Sn2HfZrO6 in R3m
functional: GW (G₀W₀@PBE)
calculated lowest direct bandgap: 3.573 eV